Computed values

Within r²SCAN, TiV$_{2}$Ru (F$\bar{4}$3m) is found to have an a of 6.046 Å, a mass per unit volume of 7.538 g/cc, a nearest-neighbor distance averaged over all atoms of 2.618 Å and a shortest interatomic distance of 2.618 Å.
Within r²SCAN, Sb substituting for As (site 3 of 5) in In4Ga2PAs5 (Pmm2) (1 in 10) is found to have an a of 4.204 Å, a unit-cell parameter b of 4.212 Å, a c of 17.98 Å, a mean dopant-site bond length (CN = 4) of 2.757 Å and a change in average atomic volume of 1.905 %.
Au$_{6}$Cu$_{3}$Ga$_{2}$ (P$\bar{1}$) was studied in GGA-PBEsol, where its a equals 4.873 Å, its unit-cell parameter b equals 6.103 Å, its c equals 6.422 Å, its mass per unit volume equals 14.92 g/cc, its nearest-neighbor distance averaged over all atoms equals 2.606 Å and its shortest interatomic distance equals 2.586 Å.
N on the O site in ilmenite nickel titanium oxide (R$\bar{3}$) (1 in 24) was studied in r²SCAN (remark: not the ground state), where its a equals 5.023 Å, its c equals 13.70 Å, its mean dopant-site bond length (CN = 4) equals 1.975 Å and its change in average atomic volume equals -0.328 %.
Within GGA-PBEsol, B on the C site (site 2 of 8) in MoSi$_{7}$C$_{8}$ (P3m1) (12.5% B) is found to have an a of 3.096 Å, a c of 21.00 Å, a mean dopant-site bond length (CN = 4) of 1.998 Å and a change in average atomic volume of 2.470 %.
Within r²SCAN, Co substituting for Fe (site 2 of 2) in Fe2TlSnO6 (R3) (1 in 8) is found to have an a of 5.358 Å, a c of 14.15 Å, a mean dopant-site bond length (CN = 6) of 2.131 Å and a change in average atomic volume of -0.392 %.
SrO$_{2}$ (strontium peroxide) (Cmcm) was studied in r²SCAN (remark: doubtful), where its a equals 5.152 Å and its unit-cell parameter b equals 8.271 Å.
La substituting for Hf in Hf2Cr3Si (P63/mmc) (1 in 12) was studied in r²SCAN, where its a equals 4.975 Å, its c equals 8.283 Å, its mean dopant-site bond length (CN = 16) equals 3.017 Å and its change in average atomic volume equals 1.297 %.
Cl substituting for O in Zr3O (P6322) (1 in 6) was studied in r²SCAN, where its a equals 5.695 Å, its c equals 5.284 Å, its mean dopant-site bond length (CN = 6) equals 2.474 Å and its change in average atomic volume equals 3.290 %.
P substituting for Te in GaBiTe2 (R-3m) (1 in 14) was studied in r²SCAN, where its a equals 4.412 Å, its c equals 21.61 Å, its mean dopant-site bond length (CN = 6) equals 2.802 Å and its change in average atomic volume equals -3.952 %.
Ru substituting for Ir (next to 8 Fe and 4 Ni) in Fe4Ir3Ni (C2/m) (1 in 12) was studied in GGA-PBEsol (remark: not the ground state), where its a equals 5.196 Å, its unit-cell parameter b equals 5.194 Å, its c equals 7.617 Å, its mean dopant-site bond length (CN = 12) equals 2.552 Å and its change in average atomic volume equals -0.343 %.
S on the O site (next to 2 Fe) in Ba$_{3}$ZrFe$_{2}$O$_{9}$ (P$\bar{3}$m1) (3.7% S) was studied in r²SCAN (remark: doubtful: the cells may differ in a second way, such as a distortion that only some of them made, so their differences needn't come from the stated change), where its a equals 5.784 Å, its c equals 7.082 Å, its mean dopant-site bond length (CN = 2) equals 2.286 Å and its change in average atomic volume equals 4.883 %.